DFT results

Formula  Symmetry  Case  Functional  Remark  Result
Ga2 La1 Pd1 Si1(1 0 0) slab  Imm2  8.4 Å film  GGA-PBEsol  -  work function 4.02 eV
Ba1 Mn1 O6 Pt1  P312  -  BLYP  -  largest spin moment on one atom 1.942 μB
Co3 Mo1 Ti4(1 1 0) slab  P4/mmm  10.7 Å film  vdW-DF-C09  doubtful: it includes the strain energy of another functional's geometry  surface energy 2.54 J/m²
Cd3 Ga2 Hf1 O8  P1  Cu_Cd (site 3 of 3), 1 in 6  r²SCAN  -  substitution energy 1.32 eV
Al1 B2 N2 P1(1 0 0) slab  I-4m2  5.9 Å film  GGA-PBEsol  doubtful: the cells may differ in a second way, such as a distortion that only some of them made, so their differences needn't come from the stated change  electron affinity 4.04 eV
Bi2Te3  R3m  sheet, 1 layer  r²SCAN+D4  -  electron effective mass 0.10 electron masses
Hg3 S4 Zn1  P-43m  Cd_Zn, 1 in 4  PET-OMat-S+D3(BJ) (machine-learned potential)  -  substitution energy 0.33 eV
Ni5 Si1  Cmmm  -  PET-OMat-S (machine-learned potential)  -  shear modulus (Hill average) 81.20 GPa; Young's modulus (Hill average) 215.6 GPa; Poisson's ratio (Hill average) 0.327; longitudinal speed of sound in a polycrystal 6.172 km/s; transverse speed of sound in a polycrystal 3.126 km/s; elastic Debye temperature 473.3 K
Pd3CuZn  Cmcm  (001) surface, 4.0 Å film  r²SCAN  -  surface energy 1.64 J/m²
Au3 Sc4 Sn1(10-10) slab  R-3m  6.9 Å film  HSE  -  work function 3.48 eV
Ag1 Cu3 Hg2 Sn2 Te8  C2  -  HSE  doubtful: it includes the strain energy of another functional's geometry  energy of mixing from Cu2HgSnTe4 and Ag2HgSnTe4 in the I-42m structure 1.955 meV/atom
Hf1 O8 Si2 Ti1  Immm  -  GGA-PBEsol  -  volume 9.6 Å³ per atom
Mn1 Ni5  -  film, in (10-10) orientation,, about 7 Å thick ({11-20} on the underlying hexagonal axes), with Pt for the outermost Ni  vdW-DF-cx  -  magnetic moment 0.90 μB per atom
Ag1 Au5 Ga2  I4/mcm  neutral V_Ga, 32-atom cell  HSE  -  density of states within about 0.4 eV of the Fermi level 0.221 states/eV per atom
Ge1 Se1 Sn1 Te1(0 1 0) slab  R3m  6.3 Å film  AM05  -  ionization energy 4.44 eV
Ir1 Yb1  -  film, in (110) orientation,, about 12 Å thick, with Ag for the outermost Ir  GGA-PBEsol  -  work function 3.37 eV
H4 Pd1 Rb2(1 0 0) slab  P4₂/mnm  8.7 Å film  AM05  -  electron affinity 0.92 eV
Ni2 Ti1(10-10) slab  P6₃/mmc  4.1 Å film  r²SCAN+rVV10  -  theoretical band gap 0.00 eV
Ir1 Si1 Te1(0 1 0) slab  P2₁/c  6.3 Å film  LDA  -  electron affinity 4.81 eV
N4 Nb1 Ti1 Zr2(11-20) slab  P-6m2  6.1 Å film  GGA-PBEsol  -  work function 3.79 eV
BaNi2P4  I4/mmm  -  SCAN  -  density of states within about 0.4 eV of the Fermi level 0.380 states/eV per atom
Co₂Ge (dicobalt germanide)  -  film, in (100) orientation,, about 7 Å thick, with Ir for the outermost Co  r²SCAN  -  magnetic moment 0.87 μB per atom
In6Al7  R-3m  (10-11) surface, 14.3 Å film  GGA-PBEsol  -  work function 4.12 eV
rock salt gallium(II) telluride  Fm-3m  Ge_Ga, 1 in 27  vdW-DF3-opt2  doubtful  density of states within about 0.4 eV of the Fermi level 0.474 states/eV per atom
Br4 Cl2 Re1 Tl2(0 0 1) slab  C2/m  5.9 Å film  HSE  not the ground state  largest spin moment on one atom 2.106 μB
Au4 Ti1  I4/m  Al_Au, 4.17% Al  r²SCAN  doubtful: the average over energy may be far from the value at the Fermi level itself, and can even change the other way  density of states within about 0.4 eV of the Fermi level 0.686 states/eV per atom
C3 Nb2 Ti2  P-1  neutral Nb_Ti, 28-atom cell, from the pure elements  r²SCAN+D3(BJ)  -  formation energy 0.41 eV
Ca1 La1 Se2  P4/mmm  neutral V_La, 32-atom cell, from the pure elements  GGA-PBEsol  -  formation energy 2.33 eV
Ag2 Ga1 Ge1 Sr1(1 0 0) slab  I4mm  9.0 Å film  PBEsol+D3(BJ)  -  density of states within about 0.2 eV of the Fermi level 0.391 states/eV per atom
N15 P1 Ti10 Zr6  C222  -  r²SCAN  -  lattice constant a 6.273 Å; lattice constant b 17.78 Å; lattice constant c 6.273 Å
Cl5 Cs4 Tl1(1 1 0) slab  I4  7.6 Å film  HSE  -  theoretical smallest direct gap 5.055 eV
In1 Se3 Y1  P2₁/m  -  SevenNet-0 (machine-learned potential)  -  shear modulus (Hill average) 7.80 GPa; Young's modulus (Hill average) 20.44 GPa; Poisson's ratio (Hill average) 0.310; longitudinal speed of sound in a polycrystal 2.496 km/s; transverse speed of sound in a polycrystal 1.310 km/s; elastic Debye temperature 137.1 K